DFT results

compound & space group & case & method & remark & result \\
\hline
PtPbBi$_{6}$I$_{12}$ & R$\bar{3}$ & chlorine at the iodine position (2-fold site), 1 out of 24 & r²SCAN+D3(BJ) & - & substitution energy -0.45 eV \\
La$_{5}$Y$_{3}$S$_{8}$ & R$\bar{3}$m & neutral lanthanum vacancy (site 1 of 3), calculated in a cell of 32 atoms & PBEsol & - & calculated highest occupied to lowest unoccupied eigenvalue gap 0.000 eV \\
Ba4SiGeO8 & Pm & - & r2SCAN & - & CBM effective mass 0.48 m_0 \\
LaPd2SbP & Cmme & Cu substituting for Pd (5-fold site), 1 in 12 & r²SCAN+SOC & doubtful: it includes the strain energy of another functional's geometry & substitution energy 0.92 eV \\
Ca$_{2}$MgNi$_{4}$Sb$_{3}$ & P$\bar{4}$m2 & neutral magnesium self-interstitial, calculated in a cell of 30 atoms & r2SCAN & - & electronic DOS in a window of about ±0.4 eV centered on the Fermi energy 0.442 states/eV per atom \\
MoNiSi(100) slab & Pnma & 8.9 Å thick layer & MVS & - & workfunction 4.92 eV \\
AuSnAs & P3m1 & (11-20) surface, 7.8 Å film & optB88-vdW & - & workfunction 4.78 eV \\
CaRhBi & Pnma & - & rev-vdW-DF2 & doubtful: it includes the strain energy of another functional's geometry & formation enthalpy -0.35 eV per atom \\
AlB2-type titanium diboride & - & - & revTPSS & - & electronic DOS in a window of about ±0.4 eV centered on the Fermi energy 0.136 states/eV per atom \\
TlSe-type InGaTe$_{2}$ & I4/mcm & germanium at the gallium position, 1 out of 8 & PET-OMat-S (machine-learned potential) & - & substitution energy 0.84 eV \\
Y$_{6}$VO$_{12}$ & R$\bar{3}$ & - & LDA & doubtful: a missing or small moment may come from starting with too little spin, or none & largest local spin magnetic moment μ$_{spin}$ 0.000 Bohr magnetons \\
Pd7In & I4/mmm & (100) surface, 9.8 Å film & r2SCAN & - & average nearest-neighbor distance 2.754 Å; extent of the slab's atomic coordinates along the surface normal 8.085 Å; shortest nearest-neighbor distance 2.733 Å \\
MgSc$_{4}$ZnO$_{8}$ & R3m & - & DD-r²SCANH & - & calculated widest band gap in the vicinity of the Fermi level 6.941 eV; calculated highest occupied to lowest unoccupied eigenvalue gap 6.941 eV \\
CuHgInTe$_{3}$ & Cm & - & PET-OMat-S (machine-learned potential) & - & Voigt–Reuss–Hill shear modulus 15.79 GPa; Hill Young's modulus E$_{H}$ 41.68 GPa; Poisson's ratio (Voigt–Reuss–Hill average) 0.320; polycrystalline longitudinal sound velocity 3.053 km s⁻¹; polycrystalline shear wave velocity 1.572 km s⁻¹; elastic Debye temperature θ$_{D}$ 163.4 K \\
Co2NiCu2 & R-3m & (10-11) surface, 4.3 Å film & PET-OMat-S (machine-learned potential) & - & surface energy per unit area 2.07 J/m² \\
LaY2Fe9 & R-3m & neutral Fe vacancy (site 1 of 3), 36-atom cell, from the pure elements & HSE06 & doubtful: it includes the strain energy of another functional's geometry & defect formation enthalpy ΔH$_{f}$ 1.64 eV \\